Computed values

compound; symmetry; case; functional; remark; result
(0001)-oriented β-Si3N4 with surface concentrations of 6.0 × 10¹⁴ NH2/cm² and 6.0 × 10¹⁴ NH/cm²; -; "Ga atom (in C2H6Ga; bonded to 2 C, and to N of the surface) of the adsorbed product of the step N-H* + GaMe3 → N-GaMe2* + CH4, adsorbate coverage of 0.67 per nm²"; r²SCAN+rVV10; the product may have lower forms; "shortest bond length Ga-C 1.95 Å; longest bond length Ga-C 1.96 Å; bond length Ga-N (to the surface) 1.82 Å; height above the adsorbate-free surface's top heavy atom 1.8 Å"
wurtzite-structure AlN containing 4.17 at.% magnesium and 4.17 at.% titanium relative to total cations; -; zero stress, one Al44Mg2Ti2N48 special quasirandom structure (SQS); r²SCAN+rVV10; -; "volume per cation site 21.04 Å³; c/a ratio 1.594; mean internal parameter u 0.3828"
the reaction HF* + O* → OH* + F* on Cu(111); -; -; optB88-vdW//rev-vdW-DF2; "the same calculation in rev-vdW-DF2 missed its lab check; a lower minimum lies just before the saddle; the top lies below the separated reactants or products"; activation barrier from the separately adsorbed reactants -0.19 eV
Al4Zr3C6; R-3m, rhombohedral; r²SCAN geometry; HSE06 + Boltzmann transport with a constant relaxation time; "the same calculation in r2SCAN missed its lab check on Hall coefficients for a constant mean free path; a component's sign depends on the scattering that is assumed; may not be converged; so anisotropic that a polycrystal's value can lie far from the mean"; "ordinary weak-field Hall coefficient at 295 K (negative if electron-like) (field along a) 2.31 ×10⁻¹⁰ m³/C; ordinary weak-field Hall coefficient at 295 K (negative if electron-like) (field along c) -4.29 ×10⁻¹⁰ m³/C; ordinary weak-field Hall coefficient at 295 K (negative if electron-like) (averaged over directions) 0.114 ×10⁻¹⁰ m³/C"
amorphous Ga-Zn oxide (Ga:Zn = 1:1); -; "O atom (neighbours Ga at 1.87 Å (which has 4 O), Ga at 1.89 Å (3 O), Ga at 1.93 Å (4 O); 2.81 Å from the defect) at an O vacancy (charge +1; the missing O was bonded to 2 Ga and 1 Zn; nearest metals Ga at 1.8 Å, Zn at 2.1 Å, Ga at 2.6 Å, Zn at 3.2 Å and Ga at 3.5 Å)"; LAK on r²SCAN geometries; "not checked against measurements; a learned potential made the glass; this form is never the stable one in HSE06"; "isotropic ¹⁷O hyperfine coupling -60.3 MHz; principal ¹⁷O hyperfine value (smallest in size) -51.8 MHz; principal ¹⁷O hyperfine value (middle in size) -51.9 MHz; principal ¹⁷O hyperfine value (largest in size) -77.2 MHz"
SiI2 adsorbed on Si-terminated tetragonal WSi2(112); -; -; r²SCAN+rVV10//rev-vdW-DF2; "the same calculation in rev-vdW-DF2 missed its lab check; a pose with a barely broken bond is lower; some starts fell apart, so it may be short-lived"; "adsorption energy (negative if bound) -2.84 eV; formation energy (against HI(g), SiH4(g) and H2(g)) -2.66 eV"
TiN(111) surface with a full O monolayer at bulk-continuation N sites, one in three O present as O-H; -; MoF6 adsorbed, 0.93 nm² supercell; rev-vdW-DF2//r²SCAN+rVV10; "not checked against measurements; includes a rearrangement of the surface"; molecular adsorption energy (negative if bound) -1.44 eV
4H-SiC; -; N(C), 4H, hexagonal carbon site, +1 charge state, defect density 1e20 cm⁻³, electron-phonon scattering neglected; r²SCAN + T-matrix and Boltzmann transport; "this method missed its lab check on dopants that give free carriers; the defect's scattering is probably a little low"; "mean phonon-defect scattering rate from the force-constant change alone (2 THz) 0.0026 ns⁻¹; mean phonon-defect scattering rate from the force-constant change alone (3 THz) 0.015 ns⁻¹; mean phonon-defect scattering rate from the force-constant change alone (4 THz) 0.054 ns⁻¹; mean phonon-defect scattering rate from the force-constant change alone (6 THz) 0.35 ns⁻¹; mean phonon-defect scattering rate from the force-constant change alone (8 THz) 1.8 ns⁻¹; mean phonon-defect scattering rate from the force-constant change alone (12 THz) 11 ns⁻¹"
polar orthorhombic Hf0.5Zr0.5O2 (space group 29) with cation-site Cd at 3.12% and compensating O vacancies on 1.56% of the O sublattice; -; zero stress, one Zr16Hf15CdO63 special quasirandom structure (SQS); DFT (LDA); not checked against measurements; mean optical permittivity 5.31
rhombohedral LaAlO3; R-3c; N migration by the interstitial mechanism, path: the lowest for long-range travel, charge -1; DFT-HSE06; "rough, as the host's stress is far from linear; a rival form or path lies close; not checked against measurements"; "migration volume (positive if pressure raises the barrier) 1.7 Å³; slope of the migration barrier with tensile biaxial strain in the (001) plane 11 meV/%; slope of the migration barrier with tensile strain under uniaxial stress along [100] (minimum over orientations) -170 meV/%; slope of the migration barrier with tensile strain under uniaxial stress along [100] (maximum over orientations) 104 meV/%"
Ge; Fd-3m, cubic; stretched equally in all directions within (100), thickness unconstrained; DFT-r2SCAN; not checked against measurements; "ideal biaxial strength (first peak of the true stress) 10.7 GPa; engineering biaxial strain at the peak stress 17.3 %; ratio of the ideal strength to the biaxial modulus 0.078"
antiferroelectric ZrPbO3; -; Sr(Pb), at the 4h position with 8 O nearest neighbours, average bond length 2.73 Å; DFT-r2SCAN; this charge state isn't settled; "Bader charge of the Sr atom (defect charge 0) 1.63 e; Bader charge of the Sr atom (defect charge -2) 1.62 e"
amorphous phase of In-Ga-Zn-O with 2:2:1 cation stoichiometry; -; Zn atom (bonded to 3 O at 1.90 to 2.00 Å), no defects, quench #7; HSE06 on r²SCAN geometries; "such values missed their lab check; a learned potential made the glass"; quadrupole coupling C_Q of ⁶⁷Zn 39.9 MHz
amorphous ternary oxide containing indium and gallium in a mole ratio of 3 to 1; -; "In atom (neighbours O at 2.17, 2.20, 2.23, 2.27, 2.30 and 2.39 Å; H at 1.97 Å; nearest metal In at 3.28 Å; 1.97 Å from the defect) at an O vacancy holding two H (charge 0; as two H on metals; the missing O was bonded to 3 In; nearest metals In at 1.9 Å, In at 2.1 Å, In at 2.1 Å, In at 3.7 Å and In at 3.7 Å)"; HSE06 on r²SCAN geometries; "such values missed their lab check, which had only other elements; a learned potential made the glass"; "quadrupole coupling C_Q of ¹¹⁵In 80 MHz; field-gradient asymmetry η 0.86"
surface reaction CpH_ads → Cp_ads + H_ads on RuAl(100) with Al termination; -; -; harmonic transition-state theory on optB88-vdW//rev-vdW-DF2; the same calculation in rev-vdW-DF2 missed its lab check on barriers; "log10 of the forward rate constant in s⁻¹ (200 °C) 6.4; log10 of the forward rate constant in s⁻¹ (300 °C) 7.7; log10 of the forward rate constant in s⁻¹ (400 °C) 8.6; log10 of the backward rate constant in s⁻¹ (300 °C, per site at unit coverages) 5.2; log10 of the reaction probability per collision from the gas (300 °C) 0.0"
amorphous InGaZnO4 of low density (5.24 g/cm³); -; "O atom (bonded to 2 Ga and 1 Zn; 3.64 Å from the defect) at interstitial H (charge +1; as a hydroxyl; nearest metals Ga at 2.5 Å, Zn at 2.5 Å, Zn at 2.9 Å, In at 3.1 Å and In at 3.4 Å)"; DFT-r2SCAN; "not checked against measurements; a learned potential made the glass; without the cell's charged background, about 0.2 eV higher per unit of positive charge; with the core hole its sign may differ"; "initial-state O 1s binding-energy shift (relative to its element's mean in the defect-free film) 0.16 eV; initial-state O 1s binding-energy shift (relative to the same atom without the defect) -0.06 eV"
the gas-phase dissociation RuBr(CO)4 → Ru(CO)4 + Br; -; -; r²SCAN-D4//ωB97X-D3(BJ); not checked against measurements; bond dissociation energy at 0 K 2.47 eV
Ir; Fm-3m, cubic; substitutional Pb on the Ir site at the (111) intrinsic stacking fault; RPBE on r²SCAN geometries; not checked against measurements; segregation energy (on the site nearest the fault plane, negative if bound) -0.269 eV
Si0.5Ge0.5(100)-(2×1) slab with every dimer atom bonded to a single H; -; etch step (*Ge)(*GeH)(*Si)SiH + HF(g) + HF(g) → (*Ge)(*GeH)(*Si)SiF + HF(g) + H2(g) (HF replacing H, with a second HF as the proton's relay), initial Si site coordination: 1 H at 1.49 Å + 1 Si at 2.36 Å + 2 Ge at 2.40/2.45 Å, A_cell = 1.22 nm²; rev-vdW-DF2//r²SCAN+rVV10; "not checked against measurements; one random arrangement of the alloy"; "co-adsorption energy of both molecules before reaction (negative if bound) -0.48 eV; reaction energy (from the separated reactants to the separated products) -1.00 eV; reaction energy (from the separated reactants to the adsorbed products, before desorption) -1.38 eV; desorption energy of both gaseous products 0.38 eV"
clean (0001) surface of ruthenium; -; "O atom (in C4H11OSi; bonded to C and Si) of reacted SiMe3(OEt) (split into C4H11OSi (on Ru) and CH3 (on Ru)), adsorbate coverage of 0.99 per nm²"; r²SCAN on r²SCAN+rVV10 geometries; other products may be lower; "Bader charge of O (ground state) -1.37 e; Bader charge of O (with the core hole, counting its charge) -0.81 e; adsorbate's gain of Bader electrons with the core hole (which overstates the charge transfer) 0.68"
Sc_W point defect in suspended monolayer 2H-WSe2; -; -; rev-vdW-DF2; a further charge may be stable; most stable charge with Fermi level in mid gap -1 e
polar orthorhombic (Pca21) HfO2 with La on 6.25% of the cation sites and F on 3.12% of the anion sites; -; stress-free, one quasi-random Hf30La2O62F2 cell; DFT (LDA); -; "mean static permittivity (at fixed strain) 21.8; static permittivity along the long axis a (at fixed strain) 19.2; static permittivity along b (at fixed strain) 23.8; static permittivity along the polar axis c (at fixed strain) 22.3"
Cu3Al; Pmmn; Cu-Al divacancy, with the a axis shorter than b; DFT-r2SCAN; "not checked against measurements; its lowest form is 2 × Cu vacancy plus Cu on Al's site"; binding energy (positive if they attract) (2 × Cu vacancy and Cu on Al's site) 0.05 eV
low quartz (SiO2); -; Os(Si), M_tot = 0 μ_B at q = 0, M_tot = 1 μ_B at q = -1, metastable state at q = -1; HISS; "the spin is unsure; a lower electronic state was found; such values missed their lab check"; "vertical emission energy if radiative (electron capture at charge 0) 1.40 eV; vertical photoionization energy (electron release from charge -1) 5.14 eV; vertical emission energy if radiative (hole capture at charge -1) 3.84 eV; vertical photoionization energy (hole release from charge 0) 7.57 eV"